Q: What does AM05 give for Cr3CN in Cmcm (remark: doubtful: it includes the strain energy of another functional's geometry)?
A: The energy of formation is -0.36 eV per atom.